First-principles data

antiperovskite InSc3N was studied in LDA, where its DOS within ~0.4 eV of EF equals 0.476 states/eV per atom.
Within GGA-PBEsol, a neutral H interstitial in Ba2Ca4Bi3F2 (I4/mmm) (33-atom cell) is found to have a DOS within ~0.4 eV of EF of 0.450 states/eV per atom.
Cu3Ni8 (No. 12) was studied in HSE, where its DOS within ~0.4 eV of EF equals 0.297 states/eV per atom, its spin polarization ratio near the Fermi energy equals -27.80 % and its largest local spin magnetic moment μ_spin equals 0.905 μB.
Within GGA-PBEsol, Mo substituting for Nb (12-fold site) in Nb5Te4 (I4/m) (1 in 15) (remark: doubtful: it relaxed to a cell whose proportions differ from the given one's by over 8%) is found to have a DOS within ~0.4 eV of EF of 0.657 states/eV per atom.
Within HSE12, the point defect Va_Au^{0} in AuCo4Zr (No. 216) (24-atom cell) is found to have a DOS within ~0.4 eV of EF of 0.275 states/eV per atom, a spin polarization ratio near the Fermi energy of 3.72 % and a largest local spin magnetic moment μ_spin of 2.079 μB.
Within HISS, AlGa3Ag4Ba2 (No. 21) (remark: doubtful: the cells may differ in a second way, such as a distortion that only some of them made, so their differences needn't come from the stated change) is found to have a DOS within ~0.4 eV of EF of 0.493 states/eV per atom.
Within r²SCAN, the point defect Ti_Zn^{0} in ZnTi4N2 (No. 63) (42-atom cell) is found to have a DOS within ~0.4 eV of EF of 0.482 states/eV per atom.
The point defect Nb_Ta in IrTa (No. 123) (12.5% Nb) was studied in GGA-PBEsol, where its DOS within ~0.4 eV of EF equals 0.685 states/eV per atom.